Calculated properties

Q: What does PET-MAD-S 1.6 (machine-learned potential) give for a (100) slab of monoclinic intermetallic NbPd (No. 12) (slab thickness = 13.6 Å)?
A: The surface formation energy is 2.1 J/m2.

Task: estimate the OFR2 result for an isolated sheet of rhombohedral MgNi3F8 (magnesium nickel fluoride) (No. 166) (thickness of 2 layers).
Answer: net magnetic moment μ 0.5 Bohr magnetons per atom

Task: estimate the HSE12 result for a (10-10) slab of hexagonal Ta2RuN3 (tantalum ruthenium nitride) (No. 189) (slab thickness = 4.4 Å).
Answer: calculated electronic band gap 0.0 eV

Q: What does LDA give for the point defect Cr_V^0 in tetragonal intermetallic VCr3 (No. 123) (Cr-rich limit, 32-atom supercell) (remark: doubtful: it includes the strain energy of another functional's geometry)?
A: The E_f is 0.1 eV.

Task: estimate the PBEsol result for orthorhombic intermetallic MgYPd (No. 62).
Answer: ΔH_f -0.7 eV/atom

Task: estimate the r²SCAN result for the (100) surface of Pd5Ag4 (I4/mmm) (4.2 Å film).
Answer: D(E) averaged from about 0.2 eV below to about 0.2 eV above E_F 1.153 states/eV per atom

Q: What does PBEsol give for Bi substituting for As in Rh2Ni2AsP (P4mm) (1 in 4)?
A: The substitutional energy is 2.2 eV.

Q: What does HSE06 give for Pb3O4 (Pbam)?
A: The lattice parameter a is 7.147 Å, the unit-cell parameter b is 9.946 Å and the cell length c is 3.439 Å.

Task: estimate the HSE06 result for the point defect As_Ga^0 (site 4 of 6) in trigonal Ga3P2As (No. 156) (48-atom supercell).
Answer: calculated width of the largest electronic gap close to E_F 0.519 eV and calculated electronic gap between occupied and empty levels 0.519 eV

Task: estimate the HSE06 result for a (001) surface slab of intermetallic TiGa2 (about 12 Å thick, with indium in place of the outermost gallium).
Answer: D(E) averaged from about 0.2 eV below to about 0.2 eV above E_F 0.318 states/eV per atom

Task: estimate the HSE06 result for the point defect V_Zn^0 in tetragonal intermetallic CaLa2Zn (No. 123) (32 atoms per supercell, pure elements as reference) (remark: doubtful: it includes the strain energy of another functional's geometry).
Answer: E_f 1.5 eV

Q: What does HSE06 give for an isolated sheet of HfTaS2Se2 (remark: doubtful: a missing or small moment may come from starting with too little spin, or none)?
A: The calculated electronic gap between occupied and empty levels is 0.000 eV.

Task: estimate the rev-vdW-DF2 result for an isolated sheet of monoclinic BiInSb2Te6 (No. 6) (thickness 1 layer) (remark: doubtful).
Answer: electron affinity 5.0 eV

Task: estimate the PBEsol result for Cr substituting for B in AgBC4N4 (P-43m) (1 in 4).
Answer: substitutional energy 3.9 eV

Q: What does HISS give for a (001) slab of tetragonal manganese disilicide (No. 139) (slab thickness = 3.7 Å)?
A: The D(E) averaged from about 0.2 eV below to about 0.2 eV above E_F is 0.244 states/eV per atom, the degree of spin polarisation around E_F is -27.09 % and the maximum spin magnetic moment on a single atom is 3.468 Bohr magnetons.

Q: What does PET-MAD-S 1.6 (machine-learned potential) give for a (11-20) slab of trigonal RbLiHgF6 (rubidium lithium mercury fluoride) (No. 149) (slab thickness = 10.8 Å)?
A: The surface formation energy is 0.4 J/m2.

Q: What does HSE03 give for Co3Ga2 (P4/mmm)?
A: The calculated electronic band gap is 0.0 eV.

Task: estimate the PET-OMat-S+D3(BJ) (machine-learned potential) result for Te substituting for I (5-fold site) in KSnFI2 (P21/m) (1 in 12).
Answer: substitutional energy 1.7 eV

Task: estimate the LDA+U result for monoclinic Rb2VF2Cl4 (No. 12) (remark: doubtful).
Answer: hole eff. mass (directional harmonic avg.) 3.986 m₀

Q: What does mBEEF give for trigonal intermetallic Ta3NbW8 (No. 156)?
A: The D(E) averaged from about 0.4 eV below to about 0.4 eV above E_F is 0.481 states/eV per atom.

Task: estimate the r²SCAN+SOC result for the (110) surface of NbRu5Al4 (P4/mmm) (8.6 Å film).
Answer: WF 4.7 eV

Task: estimate the rSCAN result for a (11-20) slab of rhombohedral B2PSb (No. 160) (slab thickness = 8.6 Å) (remark: doubtful: it includes the strain energy of another functional's geometry).
Answer: surface formation energy 1.2 J/m2

Q: What does HSE12s give for the point defect Cd_Mg (site 2 of 3) in tetragonal intermetallic Mg6LaCu2 (No. 123) (site fraction 1/24)?
A: The D(E) averaged from about 0.4 eV below to about 0.4 eV above E_F is 0.462 states/eV per atom.

Task: estimate the TASK result for orthorhombic GaAlAsSb (No. 25).
Answer: calculated electronic band gap 1.4 eV

Task: estimate the PBEsol result for a (10-10) slab of rhombohedral polonium (No. 166) (slab thickness = 9.6 Å).
Answer: D(E) averaged from about 0.2 eV below to about 0.2 eV above E_F 0.827 states/eV per atom

Q: What does r²SCAN+SOC give for a (110) slab of cubic intermetallic IrRhZnSn (No. 216) (slab thickness = 8.8 Å) (remark: doubtful: it includes the strain energy of another functional's geometry)?
A: The surface formation energy is 1.3 J/m2.

Q: What does r²SCAN give for the (110) surface of HfAlC2 (P4/mmm) (11.3 Å film)?
A: The average nearest-neighbor distance ⟨d_NN⟩ is 2.191 Å, the vertical distance between the film's topmost and bottommost nuclei is 9.073 Å and the minimum interatomic distance is 2.077 Å.

Task: estimate the r²SCAN result for the point defect Sn_Ga (site 2 of 3) in orthorhombic intermetallic Ca2ZnGa4Al3 (No. 21) (site fraction 1/12).
Answer: D(E) averaged from about 0.4 eV below to about 0.4 eV above E_F 0.206 states/eV per atom

Task: estimate the HSE06 result for monoclinic TaIrO4 (tantalum iridium oxide) (No. 12).
Answer: calculated width of the largest electronic gap close to E_F 2.787 eV and calculated electronic gap between occupied and empty levels 2.787 eV

Q: What does MS-B86bl give for Li4Al3GaSe8 (I-4m2) (remark: doubtful)?
A: The hole eff. mass (directional harmonic avg.) is 1.072 m₀.

Task: estimate the GW (G0W0 from r²SCAN) result for the point defect S_O in monoclinic PNO (No. 9) (site fraction 1/12).
Answer: calculated width of the largest electronic gap close to E_F 7.197 eV and calculated electronic gap between occupied and empty levels 7.197 eV

Task: estimate the HSE12s result for a (010) slab of monoclinic Fe9Ge (iron germanide) (No. 12) (slab thickness = 7.9 Å).
Answer: calculated electronic band gap 0.0 eV